PbTiSe3 [P4mm] was studied in r²SCAN, where its volume equals 28.5 A^3/atom. Within r²SCAN, RuO2 [P42/mnm] is found to have a ρ × λ parallel to the c axis of 15.48 10⁻¹⁶ Ω m². Within GGA-PBEsol, ordered Ge0.25Si0.75 [P3m1] (+1.6% biaxial strain parallel to (0001)) is found to have a strain energy Es of 6.842 meV/atom and a ⟨σ∥⟩ (tension positive) of 3.236 GPa. Within GW (G₀W₀@PBEsol), galena (lead sulfide) [Fm-3m] (external pressure of 1.5 GPa) is found to have a calculated E_gap of 0.67 eV. Experiment gives PbS (Fm-3m) at ambient pressure a band gap of 0.41 eV (direct).